Simulation summary

Q: What does r²SCAN give for a Zn atom (bonded to 4 O; 2.07 Å from the defect) at an O vacancy (charge +2; the missing O was bonded to 3 In and 1 Zn; nearest metals Zn at 2.1 Å, In at 2.4 Å, In at 2.6 Å, In at 2.7 Å and Zn at 2.8 Å) in amorphous In-Zn oxide (In:Zn = 1:1) (remark: such values missed their lab check; a learned potential made the glass)?
A: The quadrupole coupling C_Q of ⁶⁷Zn is 19.4 MHz and the field-gradient asymmetry η is 0.56.